DFT results

When a neutral Tl_Rb center in orthorhombic Tl₃RbI₄ in Cmmm, orthorhombic (32-atom cell, from the pure elements) is calculated with DFT-LDA (remark: doubtful: it includes the strain energy of another functional's geometry), the defect formation enthalpy ΔHf is 1.95 eV.
We ran r²SCAN+SOC on a neutral Pd_Sn center in orthorhombic SnPd₄ in Fdd2, orthorhombic (30-atom cell, Pd-rich) (remark: doubtful: it includes the strain energy of another functional's geometry) and found that its defect formation enthalpy ΔHf is 0.04 eV.
When a neutral Ge_Sn center in rhombohedral SnGe₆ in R3̄m, rhombohedral (42-atom cell, Ge-rich) is calculated with HSE06 hybrid DFT (remark: doubtful: it includes the strain energy of another functional's geometry), the defect formation enthalpy ΔHf is 0.00 eV.
When a neutral Hᵢ center in cubic PdFr₂H₆ in Fm3̄m, cubic (36-atom cell, from the pure elements) is calculated with HSE06 hybrid DFT, the defect formation enthalpy ΔHf is 2.22 eV.
When a neutral V_Ag center (site 2 of 3) in tetragonal Ag₅Au₄Pd in P4/mmm, tetragonal (40-atom cell, from the pure elements) is calculated with r²SCAN+SOC (remark: doubtful: it includes the strain energy of another functional's geometry), the defect formation enthalpy ΔHf is 1.17 eV.
When a neutral V_Ta center (next to 3 C and 3 N) in hexagonal Ta₅C₂N₃ in P6̄m2, hexagonal (40-atom cell, from the pure elements) is calculated with DFT (PBEsol), the defect formation enthalpy ΔHf is 4.16 eV.
We ran DFT (PBEsol) on a neutral V_Mo center (site 2 of 4) in monoclinic Mo₇W₅ in P2/m, monoclinic (24-atom cell, W-rich) and found that its defect formation enthalpy ΔHf is 3.26 eV.
When a neutral Mg vacancy (next to 2 Ga and 10 Mg) in Mg14GaSn in P-6m2 (32-atom cell, from the pure elements) is calculated with r²SCAN+rVV10 (remark: doubtful: it includes the strain energy of another functional's geometry), the defect formation enthalpy ΔHf is 0.78 eV.
We ran HSE06 hybrid DFT on a neutral Hᵢ center in trigonal TlMg₂ in P31m, trigonal (54-atom cell, Mg-rich) (remark: doubtful: it includes the strain energy of another functional's geometry) and found that its defect formation enthalpy ΔHf is 0.29 eV.
When a neutral Ru-on-Al antisite (site 1 of 2) in Ba2RuAlO6 in R-3m (40-atom cell, from the pure elements) is calculated with r²SCAN+D3(BJ) (remark: not the ground state; doubtful: it includes the strain energy of another functional's geometry), the defect formation enthalpy ΔHf is 5.12 eV.
We ran DFT (PBEsol) on a neutral Ge_Si center (4-fold site) in monoclinic HfGe₂Si₃N₈ in C2/m, monoclinic (56-atom cell, from the pure elements) (remark: doubtful: the cell isn't fully relaxed) and found that its defect formation enthalpy ΔHf is 1.88 eV.
We ran BEEF-vdW on a neutral Oᵢ center in tetragonal Cu₃Ni in P4/mmm, tetragonal (32-atom cell, Ni-rich) (remark: doubtful: it includes the strain energy of another functional's geometry) and found that its defect formation enthalpy ΔHf is 1.20 eV.
When a neutral Hᵢ center in rhombohedral TiHf₆C₇ in R3̄m, rhombohedral (42-atom cell, from the pure elements) is calculated with r2SCAN meta-GGA, the defect formation enthalpy ΔHf is 0.52 eV.
We ran HSE06 hybrid DFT on a neutral Hᵢ center in tetragonal La₃Si₂N₃O₄ in I4̄m2, tetragonal (48-atom cell, from the pure elements) (remark: doubtful: it includes the strain energy of another functional's geometry) and found that its defect formation enthalpy ΔHf is 1.66 eV.
When a neutral Y_Rh center (site 1 of 3) in orthorhombic Rh₅RuY₆ in Cmmm, orthorhombic (36-atom cell, from the pure elements) is calculated with SevenNet-l3i5 (machine-learned potential), the defect formation enthalpy ΔHf is 2.64 eV.
We ran r²SCAN+D3(BJ)-ATM on a neutral V_Rb center (8-fold site) in tetragonal PtRb₃H₅ in P4/mbm, tetragonal (36-atom cell, from the pure elements) (remark: doubtful: it includes the strain energy of another functional's geometry) and found that its defect formation enthalpy ΔHf is 3.61 eV.